1. GeBi2STe3, two-dimensional (2D) nanosheet, +1.5% uniaxial strain in its plane, at right angles to a shortest lattice vector: DFT-PBE (remark: doubtful) ionization energy 5.3 eV
2. AlGa5Se6, two-dimensional (2D) nanosheet, -1.5% biaxial strain in its plane: DFT-PBE (remark: doubtful) ionization energy 5.8 eV
3. InSb3Se4Te2, two-dimensional (2D) nanosheet: HSE06@PBE (remark: doubtful) ionization energy 5.5 eV
4. AlAs, two-dimensional (2D) nanosheet: HSE06@PBE ionization energy 5.7 eV
5. Sb4Se3Te3, sheet, +2.25% uniaxial strain along a shortest lattice vector: DFT-PBEsol ionization energy 5.3 eV
6. In3Al2GaSe6, sheet, +0.75% biaxial strain in its plane: DFT-PBEsol (remark: doubtful) ionization energy 6.1 eV
7. GeBi2Te4, two-dimensional (2D) nanosheet, +0.5% uniaxial strain in its plane, at right angles to a shortest lattice vector: DFT-PBEsol (remark: doubtful) ionization energy 4.7 eV
8. SnSe2, two-dimensional (2D) nanosheet: DFT (r2SCAN) ionization energy 6.4 eV